First-principles data

compound & space group & case & method & result \\
\hline
ordered MnZr0.5Ti0.5O3 & R3, #146 & +1% uniaxial strain parallel to [1-100] & PBEsol & largest atomic spin magnetic moment 3.963 μB; E_strain 0.582 meV atom⁻¹; uniaxial tensile stress (negative in compression) 1.702 GPa \\
TaMoSe3Te & - & nanosheet, biaxial in-plane strain ε = -1% & PBEsol & mean density of states in a window of roughly ±0.2 eV centred on E_F 0.642 states/eV per atom; E_strain 1.695 meV atom⁻¹; average in-plane stress (tensile positive) -0.749 N/m \\
CuInO2 & P3m1 & +1% uniaxial strain along [0001] & PBEsol & a-axis lattice constant 3.425 Å; cell length c 5.396 Å; volumetric mass density 6.374 g/cm³; average distance from each atom to its closest neighbor 2.058 Å; minimum distance from O to its nearest neighbors 2.003 Å; maximum distance from O to its first-shell neighbors 2.201 Å \\
Hf3Ge2SiN8 & Pm & - & r2SCAN & mean distance between the hafnium site and the 4 closest atoms 2.030 Å \\